Simulation summary

| formula | system | functional | remark | result |
|---|---|---|---|---|
| S-for-Si substitution at the (113) twin boundary of C54-TiSi2 | 1.4 at./nm² of solute, a < b < c | PBEsol + Landauer transport | the same calculation in r2SCAN missed its lab check on pure metals' clean boundaries; may not be converged | specific resistance added to the clean boundary's 0.4 fΩ m²; specific resistance 2.05 fΩ m²; mean electron reflection probability 55.2 %; Landauer conductance per area 0.2688 ×10¹⁵ S/m² |
| dissociation of adsorbed HCl into adsorbed Cl and H on Mo(110) with 8.0 preadsorbed N atoms per nm² | slab cell with a surface area of 1.12 nm² | r²SCAN+rVV10//rev-vdW-DF2 | the same calculation in rev-vdW-DF2 missed its lab check on clean surfaces' barriers; an adsorbed state may be short-lived | activation barrier from the adsorbed reactant 0.54 eV |